| crystal | symmetry | system | method | result |
|---|---|---|---|---|
| AgPdNi2Si4 | No. 6 | - | BLYP | formation energy from the elements -0.01 eV atom⁻¹ |
| inverse Heusler Mn2CoAl | - | +1.6% biaxial strain in the (001) plane | MACE-MPA-0 (machine-learned potential) | volume 11.9 Å^3/atom |
| NaMn2InSe4 | I-42m | - | HSE06 hybrid DFT | computed direct band gap 2.732 eV; highest spin magnetic moment among all atomic sites 4.448 μ_B |
| Ti2Fe4SnC | No. 123 | -3.6% biaxial strain in the (100) plane | r2SCAN meta-GGA | computed electronic band gap 0.00 eV |